Calculated properties

cubic BN, Sn_B center, q = +1, defect density 1×10²⁰ cm⁻³, without phonon-carrier scattering by r2SCAN + T-matrix and Boltzmann transport (remark: this method missed its lab check on dopants that give free carriers; the defect's scattering is probably a little low) → lattice thermal conductivity at 300 K (with only the defect's force-constant change) 437 W/(m K)
TaF5 adsorbed at the bare (100) facet of TiN, molecular adsorbate, areal density 0.86 nm⁻² by r2SCAN+rVV10 → shortest bond from adsorbate F to surface Ti 2.17 Å, shortest bond from adsorbate Ta to surface N 2.03 Å, largest change in Ta-F bond length on adsorption 0.131 Å
reaction W(N(CH3)2)2* + H* → W(N(CH3)2)* + HN(CH3)2* on W(110) by r2SCAN+rVV10//rev-vdW-DF2 (remark: the same calculation in rev-vdW-DF2 missed its lab check; no saddle was found on the path) → energy of the proposed path's top above the separately adsorbed reactants 2.32 eV
V_O defect in amorphous InGaZnO4 generated with a cooling rate of 3 K/ps, number of atoms: 168, sample index: 2, Fermi level: CBM, reference: ½O2 by DFT (r2SCAN) (remark: a learned potential made the glass; not checked against measurements; corrected for the glass's own relaxation) → lowest formation energy plus long-range migration barrier (charge +2) 3.57 eV
amorphous SiO2 with 4.1 OH/nm², tricarbonyl(2,3-dimethylbutadiene)ruthenium adsorbed on a full inhibitor layer of butylphosphonic acid (bound by BuPO3H2 + OH* → PC4H10O3* + H2O; 3.4 per nm²), supercell area 1.45 nm², p_gas = 10 Pa by transition-state theory on rev-vdW-DF2//r2SCAN+rVV10 (remark: not checked against measurements; one patch of a glass that a learned potential made; the slab has a lower form; with estimated vibrations) → log10 of the equilibrium fractional coverage by the intact molecule, ignoring reactions (250 °C) -9.9
Si-for-W substitution at the (103)[010] symmetric tilt grain boundary in WSi2 with the C11b structure, a single antisite in a boundary cell of area 1.00 nm² by DFT (r2SCAN) (remark: not checked against measurements) → segregation energy from a substitutional site in bulk WSi2 (negative if bound) (most stable site) -1.56 eV
Cu3Al intermetallic in Pmmn, single Al self-diffusion hop by the vacancy mechanism, 3.63 Å hop, jump vector (-0.5, -0.5, -0.33) in fractional coordinates, a < b by LAK + a wind-force scattering model (remark: the same calculation in r2SCAN missed its lab check) → electron-wind coefficient K, the wind's effective charge times the resistivity (negative if pushed along the electron flow) (current along the jump) -102 μΩ cm
initially bare Mo(110), then modified (added Cl: 3.6 per nm²), recoil ejection of Cl from the surface, kick along the outward normal to the Cl atom, which has 3 Cl-Mo bonds to the surface and is outermost, 0.84 nm² cell at 0 K, one trajectory after a recoil of 4.735 eV by r2SCAN molecular dynamics → rise of the Cl (at 10.29 fs) 0.51 Å, rise of the Cl (at 22.45 fs) 1.04 Å, rise of the Cl (at 36.83 fs) 1.57 Å, rise of the Cl (at 51.08 fs) 2.02 Å, rise of the Cl (at 71.48 fs) 2.55 Å, rise of the Cl (at 95.55 fs) 3.08 Å
gaseous SiMe2(OSiMe3), name: dimethyl(trimethylsiloxo)silicon by binary-encounter-Bethe (BEB) theory on Hartree-Fock orbitals with an ωB97M-V threshold (remark: not checked against measurements) → total electron-impact ionization cross section at 8 eV 0.210 Å², total electron-impact ionization cross section at 10 eV 0.596 Å², total electron-impact ionization cross section at 12 eV 1.04 Å², total electron-impact ionization cross section at 15 eV 2.50 Å², total electron-impact ionization cross section at 20 eV 7.53 Å², total electron-impact ionization cross section at 30 eV 14.8 Å²
wurtzite GaN doped with 16.7% B on the cation sites, (0001) thin film, 0% epitaxial strain, one Ga40B8N48 SQS supercell, lowest unconstrained path found for ferroelectric switching of 48 f.u. by r2SCAN+rVV10 (remark: not checked against measurements) → switching barrier 111.6 meV per formula unit
4H-SiC:Al (P63mc, [Al] = 1.3×10²¹ cm⁻³, 2.78% of Si sites), dopants: neutral and periodic, site: hexagonal, neighbors: 4 C, lattice: undoped r2SCAN, site symmetry: 3m, SOC: off by TASK on r2SCAN geometries (remark: the same calculation in HSE06 missed its lab check; another form is close in energy, and other methods may prefer it) → calculated change in the band gap on doping (between the host-like band edges) -0.034 eV
thermal ALD of NiSi on Ni/Si-terminated NiSi(111) from Ni(iPr-dad)2, then Si2H6, doses: 10 Pa for 2 s then 100 Pa for 10 s, with 5 s purges, iPr-dad: 1,4-diisopropyl-1,4-diazabutadiene by a mean-field microkinetic model on optB88-vdW//rev-vdW-DF2 (worse than guessing on published processes) (remark: this model missed its lab check; growth from the precursor alone may be false; the model has no sink for the precursor's carbon, so any that stays limits growth; no growth of NiSi, with solid SiC favoured; that may be false, as this functional puts deposition too far uphill) → net Ni growth per cycle (400 °C) 0.00 atoms/nm², net Si growth per cycle (400 °C) 0.00 atoms/nm²
normal In-O bond near the amorphous SiO2/amorphous InGaZnO4 interface (model 2), 0.2 Å into the amorphous SiO2 from interface 2, total charge 0, reaction: In-O + H2 → In-H + H-O by DFT (r2SCAN) (remark: one path at one site in one model; may include a change elsewhere in the stack; only H's modes are counted; not checked against measurements) → zero-point correction to the forward barrier (with hydrogen) 0.058 eV, zero-point correction to the forward barrier (with deuterium) 0.041 eV, zero-point correction to the reverse barrier (with hydrogen) -0.093 eV, zero-point correction to the reverse barrier (with deuterium) -0.066 eV, zero-point correction to the reaction energy (with hydrogen) 0.151 eV, zero-point correction to the reaction energy (with deuterium) 0.107 eV
gaseous AlCl2(dmae), name: dichloro(2-dimethylaminoethoxo)aluminium by binary-encounter-Bethe (BEB) theory on Hartree-Fock orbitals with an ωB97M-V threshold (remark: not checked against measurements) → total electron-impact ionization cross section at 70 eV 21.3 Å², total electron-impact ionization cross section at 100 eV 20.9 Å², total electron-impact ionization cross section at 200 eV 16.7 Å², total electron-impact ionization cross section at 500 eV 9.86 Å², total electron-impact ionization cross section at 1000 eV 5.98 Å²
AlHMe2 adsorbed on amorphous Al2O3 with 7.2 OH per nm², molecular adsorbate, areal density 0.90 nm⁻² by r2SCAN+rVV10 (remark: not checked against measurements; one small patch, and a learned potential made the glass; counts from the monomer, though the vapour can be largely dimers; the surface is metastable, as it has a lower form; a bond of the surface opens) → adsorption energy (negative if bound) -2.14 eV
[AuCl3]²⁻ in aqueous solution, trigonal planar, singlet by ωB97M-V/SMD//B3LYP-D4 with no outer waters → HOMO energy -7.972 eV, LUMO energy (may be a diffuse state) 1.007 eV, continuum solvation energy -722.0 kJ/mol, dipole moment (about the center of mass) 0.13 D